First-principles data

Compound, Symmetry, Theory, Remark, Energy of mixing from V2O3 and Ti2O3 in the R-3c structure [meV/atom]
titanium vanadium oxide TiVO3, R3c, vdW-DF-cx, not the ground state; doubtful: it includes the strain energy of another functional's geometry, 2.436